Computed values

Q: What does DD-RSH-CAM give for a vanadium atom occupying a gallium lattice site in GaAl7N8 in Cm (an ordered alloy)?
A: The shortest V–N separation, defect charge -1 is 2.07 Å and the displacement of V from the lattice site in charge state -1 is 0.06 Å.